tetragonal PbGe7 (space group I-42m, No. 121) by LDA → DOS near E_F (about ±0.2 eV) 0.026 states/eV per atom, shear modulus (VRH average) 45.62 GPa, Young's modulus (Voigt–Reuss–Hill average) 110.7 GPa, elastic tensor component C11 109.7 GPa, elastic tensor component C12 41.47 GPa, elastic tensor component C13 41.81 GPa
tetragonal TiPt3 (space group I4/mmm, No. 139) by PBEsol+SOC → DOS near E_F (about ±0.2 eV) 0.635 states/eV per atom
BaIrRhC2 (space group I-4m2) by r2SCAN-L → DOS near E_F (about ±0.2 eV) 0.205 states/eV per atom
cubic ZnNi2Sb (space group Fm-3m, No. 225) by HSE06 → DOS near E_F (about ±0.2 eV) 0.274 states/eV per atom, average electron speed at the Fermi level 9.203 10⁵ m/s
trigonal TaTi2SiC4 (space group P3m1, No. 156), at 4.5 GPa by LDA → DOS near E_F (about ±0.2 eV) 0.472 states/eV per atom
orthorhombic SrYPt2 (space group Amm2, No. 38), at the lattice parameters of CaYPt2 by PBEsol → DOS near E_F (about ±0.2 eV) 0.485 states/eV per atom, average electron speed at the Fermi level 4.955 10⁵ m/s, directionally averaged bare plasma frequency 4.191 eV, mean ρ_0 × λ over crystal directions 16.84 10⁻¹⁶ Ω m²
trigonal YbIn2Sb2 (space group P-3m1, No. 164), at the lattice parameters of YbCd2Sb2 by PBEsol → DOS near E_F (about ±0.2 eV) 0.649 states/eV per atom
hexagonal Ru4C2SSe (space group P-6m2, No. 187) by vdW-DF2 → DOS near E_F (about ±0.2 eV) 0.787 states/eV per atom